Calculated properties

With PET-OMat-S+D3(BJ) (machine-learned potential), we obtain for triclinic MgHg2STe2 (P1, triclinic) a volume of 30.9 Å3/atom.

With r2SCAN meta-GGA, we obtain for O-site H (H_O) in pyrite-type iridium oxide (1/16 substitution) a density of states N(E) averaged over approximately E_F ± 0.4 eV of 0.561 states/eV per atom.

Calculations on N-site C (C_N) (next to 3 Ta and 3 Ti) in trigonal Ti2TaW2N5 (P3m1, trigonal) (1/20 substitution) with HSE06 hybrid DFT yield a density of states N(E) averaged over approximately E_F ± 0.4 eV of 0.307 states/eV per atom.

Calculations on Mg-site Al (Al_Mg) (next to 2 Ag, 1 Au, 5 La and 4 Mg) in orthorhombic Mg4La2AuAg (Amm2, orthorhombic) (1/16 substitution) with HSE06 hybrid DFT yield a density of states N(E) averaged over approximately E_F ± 0.4 eV of 0.503 states/eV per atom.